clean Cu(111), C atom (bonded to 2 H, N and C) of intact adsorbed BuNH2, coverage 1.14 per nm² by r2SCAN ΔSCF on r2SCAN+rVV10 geometries (remark: not checked against measurements; the hole is probably overscreened in this small cell) → core-level C 1s binding-energy shift (relative to C bonded to 2 H, N and C in gaseous BuNH2, after adding the adsorbate-free surface's work function) -0.44 eV, final-state (screening) part of the C 1s shift (relative to C bonded to 2 H, N and C in gaseous BuNH2, after adding the adsorbate-free surface's work function) -2.18 eV
amorphous SiO2 with 4.1 OH per nm², C atom (in C16H41HfN4; bonded to 2 H, N and C; C-N 1.49 Å, C-C 1.51 Å; one of 3 alike) of reacted Hf(NEt2)4 (turned into C16H41HfN4 (with H from the slab, on O)), coverage 0.34 per nm² by PBEsol ΔSCF on r2SCAN+rVV10 geometries (remark: not checked against measurements; one small patch, and a learned potential made the glass; the surface is metastable, as it has a lower form; other products may be lower) → core-level C 1s binding-energy shift (relative to C bonded to 2 H, N and C in gaseous Hf(NEt2)4) 0.83 eV
clean TiN(100) surface, C atom (in C5H9O2; bonded to 3 H and C; one of 3 alike) of reacted tBuCOOH (split into C5H9O2 (on Ti) and H (on Ti)), coverage 0.86 per nm² by r2SCAN ΔSCF on r2SCAN+rVV10 geometries (remark: not checked against measurements; other products may be lower; the hole is probably overscreened in this small cell; a charge-transfer final state, so the main line may lie higher) → core-level C 1s binding-energy shift (relative to C bonded to 3 H and C in gaseous tBuCOOH, after adding the adsorbate-free surface's work function) -1.92 eV, final-state (screening) part of the C 1s shift (relative to C bonded to 3 H and C in gaseous tBuCOOH, after adding the adsorbate-free surface's work function) -1.24 eV
hydroxylated ($\bar{1}$11) face of monoclinic-phase HfO$_2$ bearing 2.3 terminal and 2.3 bridging OH groups per square nanometer, C atom (bonded to H and 2 C, and to Hf of the surface) of intact adsorbed MgCp2, coverage 0.76 per nm² by PBEsol ΔSCF on r2SCAN+rVV10 geometries (remark: not checked against measurements; partly dissociated, with a bond stretched by over 18%) → ΔE$_B$(C 1s) relative to C bound to H, 2 C and Mg in the free Mg(C5H5)2 molecule -1.51 eV
bare a-InGaZnO$_4$, C atom (bonded to 3 H and N; one of 6 alike) of intact adsorbed SiH(NMe2)3, coverage 0.86 per nm² by r2SCAN ΔSCF on r2SCAN+rVV10 geometries (remark: not checked against measurements; one small patch, and a learned potential made the glass; at best metastable, as a reacted form is lower; a bond of the surface opens) → shift in carbon 1s binding energy from that of carbon bonded to 3 H and N in tris(dimethylamino)silane vapour 0.29 eV, initial-state contribution to the C 1s core-level shift relative to C bonded to 3 H and N in gas-phase SiH(NMe2)3 1.50 eV, final-state (screening) part of the C 1s shift (relative to C bonded to 3 H and N in gaseous SiH(NMe2)3) -1.21 eV
bare α-Al$_2$O$_3$ (0001) substrate, C atom (in C5HF6O2; bonded to H and 2 C) of reacted hexafluoroacetylacetone (enol) (split into C5HF6O2 (on Al) and H (on O)), coverage 0.73 per nm² by r2SCAN ΔSCF on r2SCAN+rVV10 geometries (remark: not checked against measurements; other products may be lower; less sure, as electrons probably drifted into a level that the hole pulls down) → ΔBE(C 1s) vs. C bonded to H and 2 C in Hhfac(g) -0.91 eV, final-state (screening) part of the C 1s shift (relative to C bonded to H and 2 C in gaseous Hhfac) -1.04 eV
a-Si$_3$N$_4$ with 4.3 NH$_2$ sites and 4.3 NH sites per nm² of surface, C atom (in C6MoO6; bonded to O and Mo; 2.2 Å above the adsorbate-free surface's top heavy atom; one of 4 alike) of reacted Mo(CO)6 (turned into C6H2MoNO6 (with NH2 from the slab, on Si)), coverage 0.86 per nm² by PBEsol ΔSCF on r2SCAN+rVV10 geometries (remark: not checked against measurements; one small patch, and a learned potential made the glass; the surface is metastable, as it has a lower form; other products may be lower) → core-level C 1s binding-energy shift (relative to C bonded to O and Mo in gaseous hexacarbonylmolybdenum) -2.66 eV
Cl/Si(100)-(2×1) (1 ML, one Cl per dimer atom), C atom (in CH3; bonded to 3 H, and to Si of the surface) of reacted AlMe3 (split into C2H6AlCl (with Cl from the slab, with no bond to the surface) and CH3 (on Si)), coverage 0.85 per nm² by PBEsol ΔSCF on r2SCAN+rVV10 geometries (remark: not checked against measurements; other products may be lower) → C 1s core-electron binding energy shift (ΔCEBE) relative to C attached to 3 H and Al in an isolated Al(CH3)3 molecule -0.19 eV
clean Ru(0001), C atom (in C5H5Co; bonded to H, 2 C and Co; one of 5 alike) of the adsorbed product of the step Co(C5H5)(CO)* → Co(C5H5)* + CO* (earlier: CoCp(CO)2 dissociates at its bond to CO), coverage 0.99 per nm² by r2SCAN ΔSCF on r2SCAN+rVV10 geometries (remark: not checked against measurements; not fully relaxed in its magnetic state; may be in another magnetic state; the product may have lower forms) → core-level C 1s binding-energy shift (relative to C bonded to H, 2 C and Co in gaseous CoCp(CO)2, after adding the adsorbate-free surface's work function) -1.64 eV, initial-state part of the C 1s shift (relative to C bonded to H, 2 C and Co in gaseous CoCp(CO)2, after adding the adsorbate-free surface's work function) 0.68 eV, final-state (screening) part of the C 1s shift (relative to C bonded to H, 2 C and Co in gaseous CoCp(CO)2, after adding the adsorbate-free surface's work function) -2.32 eV
p(2×2)-O/Ir(111) (0.25 ML, fcc hollow), C atom (bonded to 2 F, and to Ir of the surface) of intact adsorbed CF2, coverage 0.98 per nm² by RPBE ΔSCF on r2SCAN+rVV10 geometries (remark: not checked against measurements; at best metastable, as a reacted form is lower) → C 1s chemical shift from carbon bonded to 2 F in the free CF$_2$ molecule, vacuum-referenced by adding the adsorbate-free surface's work function -4.89 eV
clean Mo(110), C atom (in C2H6N; bonded to 3 H and N; one of 2 alike) of the adsorbed product of the step Ti(NMe2)4 → Ti(NMe2)3* + NMe2*, coverage 0.89 per nm² by PBEsol ΔSCF on r2SCAN+rVV10 geometries (remark: not checked against measurements; the product may have lower forms) → C 1s core-level shift (CLS) from C bonded to 3 H and one N in an isolated TDMAT molecule, referred to the vacuum level by adding the adsorbate-free slab's work function -0.72 eV
clean RuAl(110) surface, C atom (bonded to 3 H and N; C-N 1.47 Å; one of 6 alike) of intact adsorbed Ti(NMe2)4, coverage 1.00 per nm² by RPBE ΔSCF on r2SCAN+rVV10 geometries (remark: not checked against measurements) → C 1s core-level shift (CLS) from C bonded to 3 H and one N in an isolated TDMAT molecule, referred to the vacuum level by adding the adsorbate-free slab's work function -0.83 eV